Simulation summary

With LAK + Boltzmann transport with a constant mean free path, we obtain for NiNbB₂ (Pnma) (r2SCAN-relaxed structure, b < a < c) (remark: the same calculation in r2SCAN missed its lab check; so anisotropic that a polycrystal's value can lie far from the mean) an ordinary Hall coefficient for B ∥ a and ωcτ ≪ 1 at 295 K (RH < 0 for electrons) of -11.9 ×10⁻¹⁰ m³/C, a weak-field ordinary Hall coefficient at 295 K with the magnetic field along the b axis of 4.37 ×10⁻¹⁰ m³/C, a normal Hall coefficient at 295 K in a weak magnetic field parallel to c (negative for n-type conduction) of 0.627 ×10⁻¹⁰ m³/C and an orientationally averaged weak-field ordinary Hall coefficient at 295 K of -2.29 ×10⁻¹⁰ m³/C.

With PBEsol + Boltzmann transport with a constant mean free path, we obtain for Pd3Pb2Te2 (Pmmn) (r2SCAN structure, axes a < c < b) (remark: the same calculation in r2SCAN missed its lab check) an ordinary Hall coefficient for B ∥ a and ωcτ ≪ 1 at 295 K (RH < 0 for electrons) of 2.91 ×10⁻¹⁰ m³/C, a weak-field ordinary Hall coefficient at 295 K with the magnetic field along the b axis of -5.73 ×10⁻¹⁰ m³/C, a normal Hall coefficient at 295 K in a weak magnetic field parallel to c (negative for n-type conduction) of -5.86 ×10⁻¹⁰ m³/C and an orientationally averaged weak-field ordinary Hall coefficient at 295 K of -2.89 ×10⁻¹⁰ m³/C.

With HSE06 + Boltzmann transport with a constant relaxation time, we obtain for anti-NiAs-type rhodium monoboride (r2SCAN lattice parameters and atomic positions) (remark: the same calculation in r2SCAN missed its lab check on Hall coefficients for a constant mean free path; a component's sign depends on the scattering that is assumed) an ordinary Hall coefficient for B ∥ a and ωcτ ≪ 1 at 295 K (RH < 0 for electrons) of 3.89 ×10⁻¹⁰ m³/C, a normal Hall coefficient at 295 K in a weak magnetic field parallel to c (negative for n-type conduction) of 0.663 ×10⁻¹⁰ m³/C and an orientationally averaged weak-field ordinary Hall coefficient at 295 K of 2.81 ×10⁻¹⁰ m³/C.

Calculations on Sn₄Sr (Cmcm) (at the r2SCAN equilibrium geometry, lattice constants ordered a < c < b) with r2SCAN with spin–orbit coupling + Boltzmann transport with a constant relaxation time (remark: the same calculation in r2SCAN missed its lab check on Hall coefficients for a constant mean free path) yield an ordinary Hall coefficient for B ∥ a and ωcτ ≪ 1 at 295 K (RH < 0 for electrons) of 0.457 ×10⁻¹⁰ m³/C, a weak-field ordinary Hall coefficient at 295 K with the magnetic field along the b axis of 1.52 ×10⁻¹⁰ m³/C, a normal Hall coefficient at 295 K in a weak magnetic field parallel to c (negative for n-type conduction) of -1.22 ×10⁻¹⁰ m³/C and an orientationally averaged weak-field ordinary Hall coefficient at 295 K of 0.252 ×10⁻¹⁰ m³/C.

With LAK + Boltzmann transport with a constant mean free path, we obtain for NiAs-type SnIr (P6₃/mmc) (r2SCAN lattice parameters and atomic positions) (remark: the same calculation in r2SCAN missed its lab check; a component's sign depends on the scattering that is assumed) an ordinary Hall coefficient for B ∥ a and ωcτ ≪ 1 at 295 K (RH < 0 for electrons) of -0.785 ×10⁻¹⁰ m³/C, a normal Hall coefficient at 295 K in a weak magnetic field parallel to c (negative for n-type conduction) of -0.770 ×10⁻¹⁰ m³/C and an orientationally averaged weak-field ordinary Hall coefficient at 295 K of -0.780 ×10⁻¹⁰ m³/C.

With HSE06 + Boltzmann transport with a constant mean free path, we obtain for iridium ditelluride (C2) (r2SCAN-relaxed structure, b < a < c) (remark: the same calculation in r2SCAN missed its lab check; without dispersion, so weakly bound layers or chains may lie too far apart; the mean Hall coefficient's sign depends on the scattering that is assumed; so anisotropic that a polycrystal's value can lie far from the mean) an orientationally averaged weak-field ordinary Hall coefficient at 295 K of 3.04 ×10⁻¹⁰ m³/C.

Calculations on Cu₂BaAs₂ (I4/mmm) (r2SCAN lattice parameters and atomic positions) with r2SCAN with spin–orbit coupling + Boltzmann transport with a constant relaxation time (remark: the same calculation in r2SCAN missed its lab check on Hall coefficients for a constant mean free path) yield an ordinary Hall coefficient for B ∥ a and ωcτ ≪ 1 at 295 K (RH < 0 for electrons) of 2.94 ×10⁻¹⁰ m³/C, a normal Hall coefficient at 295 K in a weak magnetic field parallel to c (negative for n-type conduction) of 0.925 ×10⁻¹⁰ m³/C and an orientationally averaged weak-field ordinary Hall coefficient at 295 K of 2.27 ×10⁻¹⁰ m³/C.

Calculations on Ga₁₃Nb₅ (Cmmm) (r2SCAN-optimized geometry with lattice parameters c < a < b) with PBEsol + Boltzmann transport with a constant relaxation time (remark: the same calculation in r2SCAN missed its lab check on Hall coefficients for a constant mean free path; so anisotropic that a polycrystal's value can lie far from the mean) yield an ordinary Hall coefficient for B ∥ a and ωcτ ≪ 1 at 295 K (RH < 0 for electrons) of 2.15 ×10⁻¹⁰ m³/C, a weak-field ordinary Hall coefficient at 295 K with the magnetic field along the b axis of 8.30 ×10⁻¹⁰ m³/C, a normal Hall coefficient at 295 K in a weak magnetic field parallel to c (negative for n-type conduction) of 4.53 ×10⁻¹⁰ m³/C and an orientationally averaged weak-field ordinary Hall coefficient at 295 K of 5.00 ×10⁻¹⁰ m³/C.

Calculations on Sn₂NiLa (Cmcm) (at the r2SCAN equilibrium geometry, lattice constants ordered a < c < b) with LAK + Boltzmann transport with a constant mean free path (remark: the same calculation in r2SCAN missed its lab check) yield an ordinary Hall coefficient for B ∥ a and ωcτ ≪ 1 at 295 K (RH < 0 for electrons) of 7.01 ×10⁻¹⁰ m³/C, a weak-field ordinary Hall coefficient at 295 K with the magnetic field along the b axis of 2.15 ×10⁻¹⁰ m³/C, a normal Hall coefficient at 295 K in a weak magnetic field parallel to c (negative for n-type conduction) of 0.213 ×10⁻¹⁰ m³/C and an orientationally averaged weak-field ordinary Hall coefficient at 295 K of 3.12 ×10⁻¹⁰ m³/C.

Calculations on L12 Tl₃Y (r2SCAN lattice parameters and atomic positions) with PBEsol + Boltzmann transport with a constant mean free path (remark: the same calculation in r2SCAN missed its lab check; the mean Hall coefficient's sign depends on the scattering that is assumed) yield a low-field Hall coefficient R0 at T = 295 K of 0.516 ×10⁻¹⁰ m³/C.

With HSE06 + Boltzmann transport with a constant relaxation time, we obtain for α-ZrSi (Pnma) (r2SCAN structure, axes b < c < a) (remark: the same calculation in r2SCAN missed its lab check on Hall coefficients for a constant mean free path; a component's sign depends on the scattering that is assumed) an ordinary Hall coefficient for B ∥ a and ωcτ ≪ 1 at 295 K (RH < 0 for electrons) of -13.9 ×10⁻¹⁰ m³/C, a weak-field ordinary Hall coefficient at 295 K with the magnetic field along the b axis of -30.4 ×10⁻¹⁰ m³/C, a normal Hall coefficient at 295 K in a weak magnetic field parallel to c (negative for n-type conduction) of -10.2 ×10⁻¹⁰ m³/C and an orientationally averaged weak-field ordinary Hall coefficient at 295 K of -18.2 ×10⁻¹⁰ m³/C.

Calculations on Heusler AlHfNi₂ with r2SCAN + Boltzmann transport with electron-phonon scattering (remark: this method missed its lab check on Hall coefficients for a constant mean free path) yield a low-field Hall coefficient R0 at T = 295 K of -0.319 ×10⁻¹⁰ m³/C and a lattice-scattering-limited Hall mobility at 295 K of 0.83 cm²/(V s).